DFT results

When bilayer MoSSe in AbA/AbA stacking with the Se planes facing (bottom layer S-Mo-Se, top layer Se-Mo-S, read upward) (8 GPa pressure applied perpendicular to the layers, first letter is the lowest site, anion sites in capitals) is calculated with HSE06-D3(BJ) on r2SCAN+rVV10 geometries (remark: not checked against measurements; sensitive to the layer spacing, which this method didn't relax), the stacking energy (enthalpy) relative to AbA BcB is 402.68 meV per unit cell.